r2SCAN gives VFePt₃ (space group C2/c, no. 15) a η of the EFG at Fe of 0.02.
r²SCAN + spin-orbit coupling gives InS (space group R3m) a Seebeck coefficient S_a of the undoped material at 600 K of -892 μV/K and an intrinsic c-axis thermopower at 600 K of 31 μV/K.
r²SCAN + spin-orbit coupling gives Ni2Se3 (space group P-31c) a magnetic anisotropy constant K of 0.12 MJ/m³ and a MAE of 0.032 meV per magnetic atom.
r2SCAN predicts that Nd2Cu(SO4)2(TeO3)2 (space group P-1) (at 600 K) has a phononic part of the thermal conductivity for heat flow along the crystallographic a axis of 1.7 W m⁻¹ K⁻¹, a κ_ph ∥ b of 1.1 W m⁻¹ K⁻¹ and a c-axis phonon thermal conductivity k_ph of 1.2 W m⁻¹ K⁻¹.
r²SCAN with HSE06 band edges predicts that the Na_{Si} defect in zinc blende GeSi has a number of unpaired electrons (q = -3) of 0.00.
r2SCAN predicts that LaIrCuAl₅ (space group Imm2, no. 44) has a V_zz at the Ir nucleus of -2.25 ×10²¹ V/m² and a η of the EFG at Ir of 0.43.
r²SCAN + spin-orbit coupling gives GeV₂O₄F₂ (space group Pnma, no. 62) a magnetic anisotropy constant K of 0.12 MJ/m³ and a MAE of 0.038 meV per magnetic atom.
r²SCAN+rVV10 shifted to the HSE06 gap predicts that Ag₃Br₂Cl₃ (space group Cm, no. 8) has a long-wavelength refractive index of 4.82 and an optical constant n at 589 nm of 1.07.
HSE06 gives Mg vacancy in MgCdO2 (space group R3m) a double donor level (+1/+2) above E_v of 0.08 eV and a double donor level (+1/+2) below E_c of 2.09 eV.
r2SCAN gives the GaN/a-Ti₀.₉Al₀.₁O₁.₉₅ interface (remark: a learned potential made the glass) an insulator mass density ρ of 3.153 g/cm3 and an electronic contribution to the insulator's dielectric constant of 4.280.
r²SCAN+rVV10 predicts that NiS(112̄0) (R3m) deposited on MoC(101̄0) (P6̄m2) has a work of separation W_sep of 2.43 J/m2, a minimum distance across the interface d_min of 1.73 Å and an interfacial contact potential of -0.12 eV.
r2SCAN gives Sr₂Ca₆PtAg (space group Fm3̄m, no. 225) a V_zz at the Ag nucleus of 0.00 ×10²¹ V/m².
r2SCAN predicts that gold-197 Mössbauer spectra of La₅Au₂Ga (space group I4/mcm, no. 140) has a QS(Au) of -1.26 mm/s, a V_zz at the Au nucleus of -10.5 ×10²¹ V/m² and a η of the EFG at Au of 0.93.
HSE06 + spin-orbit coupling predicts that Ba₂Zn₂Sb₂O (space group P6₃/mmc, no. 194) has a Seebeck coefficient S_a of the undoped material at 600 K of -29 μV/K.
r2SCAN predicts that NpRhIr₂B₂ (space group Cmmm, no. 65) has a V_zz at the Rh nucleus of -1.52 ×10²¹ V/m², a η of the EFG at Rh of 0.01, a V_zz at the Ir nucleus of 11.4 ×10²¹ V/m², a η of the EFG at Ir of 0.86, an unsigned quadrupole coupling constant (QCC) of Ir of 225 MHz and a highest pure quadrupole resonance frequency of iridium of 125 MHz.
HSE06 gives Na₃Cr₂ZrSe₆ (space group C2/m, no. 12) a calculated band-gap energy of 0.26 eV.
r²SCAN+rVV10 gives Cu₂(OH)₃Cl (space group P2₁/m, no. 11) (absolute temperature 300 K) a median group velocity of heat-carrying phonons along the direction of lowest thermal conductivity of 1.7 km s⁻¹ and a median relaxation time τ of the heat carriers in the most thermally resistive direction of 16 ps.
r²SCAN with HSE06's shift gives non-crystalline As₆Sb₃₀Se₆₄ a calculated band gap energy by the Tauc method of 1.533 eV and an index of refraction (n) for 1550 nm light of 3.043.
r2SCAN gives BaPtCu (space group P6̄m2, no. 187) a V_zz at the Pt nucleus of 21.7 ×10²¹ V/m² and a η of the EFG at Pt of 0.00.
r²SCAN with HSE06 band edges predicts that the Cl_{O} defect in BaTi₄O₉ (space group Pmmn, no. 59) (site 4e, (x, y, z) = (0.25, 0.6, 0.94), μ limit with the lowest defect E_form) (remark: further charges may be stable) has a formation energy E_f of the defect with charge +1 for a Fermi level at the top of the valence band of -1.62 eV.
r²SCAN + spin-orbit coupling predicts that VRu₃P₂ (space group Pmc2₁, no. 26) has a magnetic anisotropy constant K of 0.12 MJ/m³ and a MAE of 0.057 meV per magnetic atom.
r2SCAN gives Ba₂Sr₆Ca (space group C2/m, no. 12) an ω_p of 0.62 eV, a √⟨v_F²⟩ of 1.94 ×10⁵ m/s, a ρ·λ of 294 ×10⁻¹⁶ Ω m², a minimum plasma frequency of 0.40 eV, a ħω_p (max) of 0.73 eV and a ρ × λ (best axis) of 214 ×10⁻¹⁶ Ω m².
r2SCAN predicts that iridium-193 Mössbauer spectra of IrPdIn₂ (space group P4/mmm, no. 123) has a QS(Ir) of 1.04 mm/s, a V_zz at the Ir nucleus of 6.77 ×10²¹ V/m² and a η of the EFG at Ir of 0.00.
HSE06 + spin-orbit coupling predicts that ZnGeAsP (space group R3m) has an undoped Seebeck coefficient at room temperature in the density-of-states scattering model of -119 μV/K, an undoped Seebeck coefficient at 600 K in the density-of-states scattering model of -93 μV/K and an undoped Seebeck coefficient at 900 K in the density-of-states scattering model of -74 μV/K.